Compound	Space group	Case	Theory	Result
Ir (iridium)	Fm-3m	(111) cleavage through a layer of substitutional In on Ir sites, In areal density 3.91 nm⁻², i.e. 1 per 4 in-plane primitive cells, uncharged cell, interlayer spacing 2.22 Å at the cut	r²SCAN	energy per unit area to pull the two halves far apart without relaxation 4.567 J m⁻²
Cu	Fm-3m	cleavage through a sheet of Te on Cu sites in the (100) plane, 3.92 Te per nm² or 1 per 4 primitive cells of the plane, neutral cell, cut between atomic planes 1.79 Å apart	r²SCAN	unrelaxed separation energy at an opening displacement of 2.2 Å 2.119 J m⁻²; energy per unit area to pull the two halves far apart without relaxation 2.373 J m⁻²
CoSi2 (cobalt disilicide)	Fm-3m	(111) cleavage through a layer of substitutional In on Si sites, fluorite lattice, In sheet at 2.05 per nm² = 1 per 4 2D primitive cells, neutral cell, interplanar spacing at the cut 1.53 Å, Si termination on both cleaved faces	r²SCAN	energy per unit area to pull the two halves far apart without relaxation 3.138 J m⁻²
Ga2O3 (gallium oxide)	C2/m	(100) cleavage with H occupying interstitial sites on the fracture plane, β-Ga2O3-type structure, b < c < a, β = 104°, 5.64 H/nm² (1 per primitive surface cell), charge-neutral cell, cleaved between atomic planes 1.83 Å apart, O-terminated on both faces	r²SCAN	unrelaxed separation energy at an opening displacement of 0.25 Å 0.139 J m⁻²; unrelaxed separation energy at an opening displacement of 0.34 Å 0.220 J m⁻²; unrelaxed separation energy at an opening displacement of 0.45 Å 0.318 J m⁻²; unrelaxed separation energy at an opening displacement of 0.65 Å 0.480 J m⁻²; unrelaxed separation energy at an opening displacement of 0.9 Å 0.645 J m⁻²; unrelaxed separation energy at an opening displacement of 1.4 Å 0.865 J m⁻²
CdSe (cadmium selenide)	F-43m	(111) cleavage, fracture surfaces ending in Cd and Se layers respectively, originally 2.65 Å apart	r²SCAN	unrelaxed separation energy at an opening displacement of 0.15 Å 0.047 J m⁻²; unrelaxed separation energy at an opening displacement of 0.3 Å 0.158 J m⁻²; unrelaxed separation energy at an opening displacement of 0.45 Å 0.301 J m⁻²; unrelaxed separation energy at an opening displacement of 0.6 Å 0.457 J m⁻²; unrelaxed separation energy at an opening displacement of 0.8 Å 0.665 J m⁻²; unrelaxed separation energy at an opening displacement of 1.05 Å 0.906 J m⁻²